Simulation summary

When K2Te [Fm-3m, #225] is calculated with BLYP, the lattice constant a is 8.356 Å. Experimentally, it has a = 8.168 Å (antifluorite).